First-principles data

When the solution equilibrium [MoO4]^2- + C9H7NO <=> [MoO3(C9H6NO)(OH)]^2- with water as the solvent (ligand, in any protonation state: 8-hydroxyquinolinate) is calculated with ωB97M-V/SMD//B3LYP-D4 with 12 explicit outer waters (remark: not checked against measurements, and ωB97M-V/SMD's mean absolute error on binding constants is 1.8 log units), the log_10 K (25 °C) is 0.3 and the ΔG°_rxn(25 °C) is -1.9 kJ/mol.